Computed values

r²SCAN+rVV10 with HSE06 band edges gives rock-salt NaH (100)/tetragonal SnO₂ (100) a valence-band offset (NaH minus SnO₂) of 2.86 eV and a conduction-band offset (NaH minus SnO₂) of 4.90 eV.
r²SCAN+rVV10 with HSE06 band edges gives hexagonal GaN (11-20)/monoclinic HfSe₃ (001) a valence-band offset (GaN minus HfSe₃) of -0.533 eV and a conduction-band offset (GaN minus HfSe₃) of 1.84 eV.
r²SCAN+rVV10 with HSE06 band edges gives Fd-3m Si(111) on F-43m BAs(110) a valence-band offset (Si minus BAs) of 0.158 eV and a conduction-band offset (Si minus BAs) of -0.481 eV.
r²SCAN+rVV10 with HSE06 band edges gives γ-AgI (110)/tetragonal CdZnTe₂ (100) [zincblende (110)] a valence-band offset (AgI minus CdZnTe₂) of -0.517 eV and a conduction-band offset (AgI minus CdZnTe₂) of 0.230 eV.
r²SCAN+rVV10 with HSE06 band edges predicts that F-43m BP(111)B on P63mc AlN(0001)A has a valence-band offset (BP minus AlN) of 2.84 eV and a conduction-band offset (BP minus AlN) of -0.857 eV.
r²SCAN+rVV10 with HSE06 band edges predicts that tetragonal CuAlS₂ (110)/tetragonal CuGaS₂ (110) has a valence-band offset (CuAlS₂ minus CuGaS₂) of -0.300 eV and a conduction-band offset (CuAlS₂ minus CuGaS₂) of 0.652 eV.
r²SCAN+rVV10 with HSE06 band edges gives hexagonal CdS (10-10)/orthorhombic BaZnOS (110) a valence-band offset (CdS minus BaZnOS) of -0.756 eV and a conduction-band offset (CdS minus BaZnOS) of -1.94 eV.
r²SCAN+rVV10 with HSE06 band edges gives antifluorite Mg₂Si (110)/rhombohedral RbLaO₂ (10-14) a valence-band offset (Mg₂Si minus RbLaO₂) of 2.89 eV and a conduction-band offset (Mg₂Si minus RbLaO₂) of -1.32 eV.
r²SCAN+rVV10 with HSE06 band edges gives Fm-3m NaCl(100) on I41/amd In2S3(001) a valence-band offset (NaCl minus In₂S₃) of -1.64 eV and a conduction-band offset (NaCl minus In₂S₃) of 3.11 eV.
r²SCAN+rVV10 with HSE06 band edges gives rhombohedral CdCl₂ (0001)/trigonal SnSe₂ (0001) a valence-band offset (CdCl₂ minus SnSe₂) of -2.38 eV and a conduction-band offset (CdCl₂ minus SnSe₂) of 1.22 eV.
r²SCAN+rVV10 with HSE06 band edges gives monoclinic SrAl₄O₇ (100)/trigonal SrGeTeO₆ (11-20) a valence-band offset (SrAl₄O₇ minus SrGeTeO₆) of 1.76 eV and a conduction-band offset (SrAl₄O₇ minus SrGeTeO₆) of 2.10 eV.
r²SCAN+rVV10 with HSE06 band edges gives cubic KMgF₃ (100)/orthorhombic PbBi₂S₄ (001) a valence-band offset (KMgF₃ minus PbBi₂S₄) of -3.55 eV and a conduction-band offset (KMgF₃ minus PbBi₂S₄) of 4.96 eV.
r²SCAN+rVV10 with HSE06 band edges predicts that cubic BaF₂ (110)/tetragonal MgSiAs₂ (100), fit 2 has a valence-band offset (BaF₂ minus MgSiAs₂) of -5.58 eV and a conduction-band offset (BaF₂ minus MgSiAs₂) of 1.50 eV.
r²SCAN+rVV10 with HSE06 band edges predicts that cubic PbS (100)/tetragonal Ba₂ZnN₂ (001), fit 2 has a valence-band offset (PbS minus Ba₂ZnN₂) of -0.814 eV and a conduction-band offset (PbS minus Ba₂ZnN₂) of -1.55 eV.
r²SCAN+rVV10 with HSE06 band edges gives rhombohedral Al₂O₃ (0001)/cubic CdTe (111)B, fit 2 a valence-band offset (Al₂O₃ minus CdTe) of -0.895 eV and a conduction-band offset (Al₂O₃ minus CdTe) of 6.01 eV.
r²SCAN+rVV10 with HSE06 band edges predicts that Fm-3m NaI(100) on I-42m Cu2HgSiTe4(001) has a valence-band offset (NaI minus Cu₂HgSiTe₄) of -2.06 eV and a conduction-band offset (NaI minus Cu₂HgSiTe₄) of 1.71 eV.
r²SCAN+rVV10 with HSE06 band edges predicts that cubic Ge (111)/trigonal Pr₂O₃ (0001) (remark: 4f levels left out) has a valence-band offset (Ge minus Pr₂O₃) of 1.87 eV and a conduction-band offset (Ge minus Pr₂O₃) of -2.65 eV.
r²SCAN+rVV10 with HSE06 band edges gives P-3m1 CaI2(0001) on P42/mnm GeO2(101) a valence-band offset (CaI₂ minus GeO₂) of 1.76 eV and a conduction-band offset (CaI₂ minus GeO₂) of 2.28 eV.
r²SCAN+rVV10 with HSE06 band edges gives cubic NaBr (100)/tetragonal ThOTe (001), fit 2 a valence-band offset (NaBr minus ThOTe) of -1.51 eV and a conduction-band offset (NaBr minus ThOTe) of 3.29 eV.
r²SCAN+rVV10 with HSE06 band edges predicts that C2/c Y2GeO5(20-1) on Cc Ga2Se3(010) has a valence-band offset (Y₂GeO₅ minus Ga₂Se₃) of -2.92 eV and a conduction-band offset (Y₂GeO₅ minus Ga₂Se₃) of 0.888 eV.
r²SCAN+rVV10 with HSE06 band edges predicts that P42/nmc ZrO2(001) on P-43m Cu3TaS4(100) has a valence-band offset (ZrO₂ minus Cu₃TaS₄) of -3.73 eV and a conduction-band offset (ZrO₂ minus Cu₃TaS₄) of -0.880 eV.
r²SCAN+rVV10 with HSE06 band edges gives antifluorite Na₂Te (111)/cubic Rb₂Te (111) a valence-band offset (Na₂Te minus Rb₂Te) of -0.740 eV and a conduction-band offset (Na₂Te minus Rb₂Te) of -0.541 eV.
r²SCAN+rVV10 with HSE06 band edges gives Fm-3m SrF2(111) on Pca21 HfO2(100) a valence-band offset (SrF₂ minus HfO₂) of -2.32 eV and a conduction-band offset (SrF₂ minus HfO₂) of 0.713 eV.
r²SCAN+rVV10 with HSE06 band edges gives Fm-3m MgO(100) on R-3m KErS2(0001), fit 2 (remark: 4f levels left out) a valence-band offset (MgO minus KErS₂) of -3.80 eV and a conduction-band offset (MgO minus KErS₂) of -0.308 eV.
r²SCAN+rVV10 with HSE06 band edges gives olivine-type BeAl₂O₄ (100)/tetragonal ZnCN₂ (100) a valence-band offset (BeAl₂O₄ minus ZnCN₂) of 0.168 eV and a conduction-band offset (BeAl₂O₄ minus ZnCN₂) of 3.65 eV.
r²SCAN+rVV10 with HSE06 band edges predicts that P63/mmc MoS2(0001) on P63mc BeO(0001)A has a valence-band offset (MoS₂ minus BeO) of 1.75 eV and a conduction-band offset (MoS₂ minus BeO) of -6.40 eV.
r²SCAN+rVV10 with HSE06 band edges gives cubic KCl (100)/cubic Na₂S (110) a valence-band offset (KCl minus Na₂S) of -2.43 eV and a conduction-band offset (KCl minus Na₂S) of 0.577 eV.
r²SCAN+rVV10 with HSE06 band edges gives rock-salt MgO (100)/orthorhombic SrHfO₃ (010) a valence-band offset (MgO minus SrHfO₃) of 0.174 eV and a conduction-band offset (MgO minus SrHfO₃) of 1.12 eV.
r²SCAN+rVV10 with HSE06 band edges predicts that orthorhombic ScAlN₂ (100) [wurtzite (11-20)]/orthorhombic AgCu₂PS₄ (110) has a valence-band offset (ScAlN₂ minus AgCu₂PS₄) of 0.116 eV and a conduction-band offset (ScAlN₂ minus AgCu₂PS₄) of 1.83 eV.
r²SCAN+rVV10 with HSE06 band edges gives P63mc CdS(0001)A on R-3m Bi2Se3(0001) a valence-band offset (CdS minus Bi₂Se₃) of 0.172 eV and a conduction-band offset (CdS minus Bi₂Se₃) of 2.14 eV.
r²SCAN+rVV10 with HSE06 band edges gives fluorite CaF₂ (110)/tetragonal HgCdTe₂ (100) [zincblende (110)] a valence-band offset (CaF₂ minus HgCdTe₂) of -4.81 eV and a conduction-band offset (CaF₂ minus HgCdTe₂) of 4.25 eV.
r²SCAN+rVV10 with HSE06 band edges predicts that cubic KZnF₃ (100)/perovskite CaSnO₃ (010) has a valence-band offset (KZnF₃ minus CaSnO₃) of -1.44 eV and a conduction-band offset (KZnF₃ minus CaSnO₃) of 0.728 eV.